Computed values

r2SCAN+rVV10 run on rhombohedral SnGe3O6 in R3, no. 146 (remark: doubtful: two programs disagree under rev-vdW-DF2) finished: harmonic average of the effective mass of holes over crystal directions = 0.826 m0
DFT-r2SCAN run on monoclinic FrCsAu6Se4 in C2/m, no. 12, +1.6% isotropic strain within the (010) plane (remark: doubtful: it relaxed to a cell whose proportions differ from the given one's by over 8%) finished: harmonic average of the effective mass of holes over crystal directions = 0.593 m0, elastic strain energy = 0.735 meV per atom, average in-plane stress (tensile positive) = 0.257 GPa
mBEEF run on monoclinic C5FeO5 in C2/c, no. 15, under 1 GPa pressure (remark: doubtful) finished: harmonic average of the effective mass of holes over crystal directions = 6.417 m0
r2SCAN+rVV10 run on monoclinic PbBi2Te2Se2 in P2/m, no. 10, uniaxial [100] strain of -3% finished: harmonic average of the effective mass of holes over crystal directions = 0.195 m0, elastic strain energy = 4.640 meV per atom, uniaxial stress σ (positive in tension) = -1.481 GPa
DFT (LDA) run on tetragonal Mg2SeS in P-4m2, no. 115, uniaxial [100] strain of -1% (remark: doubtful) finished: harmonic average of the effective mass of holes over crystal directions = 0.609 m0
DFT-r2SCAN run on monoclinic Si2GeC3 in Cm, no. 8, -0.8% isotropic strain within the (100) plane finished: harmonic average of the effective mass of holes over crystal directions = 0.619 m0, elastic strain energy = 2.673 meV per atom, average in-plane stress (tensile positive) = -4.828 GPa
DFT-HSE06 run on monoclinic Mg2SnZnO4 in P2/m, no. 10, under 4 GPa pressure (remark: doubtful) finished: harmonic average of the effective mass of holes over crystal directions = 0.928 m0
rev-vdW-DF2 run on orthorhombic Se in C222_1, no. 20, uniaxial [010] strain of -1% finished: harmonic average of the effective mass of holes over crystal directions = 0.759 m0, elastic strain energy = 0.058 meV per atom, uniaxial stress σ (positive in tension) = -0.062 GPa; vs experiment: unstrained Se (trigonal, P3121): hole mass = 1.4 m_e (density-of-states)
r2SCAN+rVV10 run on CdGeIn2O5 in P3m1 finished: harmonic average of the effective mass of holes over crystal directions = 1.684 m0
SOGGA run on Sr2HfPtO6 in C2/m (remark: doubtful) finished: harmonic average of the effective mass of holes over crystal directions = 2.788 m0
DFT-PBEsol run on Nb9AsO25 in P4/n, -3% uniaxial strain along [110] finished: harmonic average of the effective mass of holes over crystal directions = 4.200 m0, elastic strain energy = 8.130 meV per atom, uniaxial stress σ (positive in tension) = -6.320 GPa
DFT-r2SCAN run on rhombohedral Mg2LuTaO6 in R3, no. 146 (remark: doubtful) finished: harmonic average of the effective mass of holes over crystal directions = 1.965 m0
DFT-PBEsol run on Ca3Sc3Sn2TaO14 in P321 finished: harmonic average of the effective mass of holes over crystal directions = 1.703 m0
AM05 run on K2H2Te in C2/c (remark: doubtful) finished: harmonic average of the effective mass of holes over crystal directions = 3.772 m0
rVV10 run on monoclinic CH3Cl in P2_1/c, no. 14 (remark: doubtful) finished: harmonic average of the effective mass of holes over crystal directions = 3.249 m0
DFT-r2SCAN run on triple perovskite Ba3NiNb2O9, uniaxial [11-20] strain of -2.25%, laterally clamped (remark: doubtful) finished: harmonic average of the effective mass of holes over crystal directions = 3.301 m0
MGGAC run on rhombohedral Al2CO in R-3m, no. 166 finished: harmonic average of the effective mass of holes over crystal directions = 0.637 m0
SOGGA run on Pb2LaTaO6 in R-3 (remark: doubtful) finished: harmonic average of the effective mass of holes over crystal directions = 0.705 m0
rVV10 run on monoclinic InAl3STe5 in Cm, no. 8, under 3 GPa pressure finished: harmonic average of the effective mass of holes over crystal directions = 0.658 m0
DFT-r2SCAN run on hexagonal La2ScAlO6 in P-6m2, no. 187 finished: harmonic average of the effective mass of holes over crystal directions = 1.523 m0
mBJ run on Ca2ScTaO6 in P4/mmm (remark: doubtful) finished: harmonic average of the effective mass of holes over crystal directions = 1.605 m0
DFT-r2SCAN run on orthorhombic AlBN2 in Pmma, no. 51 (remark: doubtful) finished: harmonic average of the effective mass of holes over crystal directions = 1.907 m0
DFT-HSE06 run on tetragonal YLa2O4Cl in P4/mmm, no. 123 (remark: doubtful) finished: harmonic average of the effective mass of holes over crystal directions = 1.726 m0
TM run on Mg3Zn3Se4Te2 in P3m1 finished: harmonic average of the effective mass of holes over crystal directions = 0.331 m0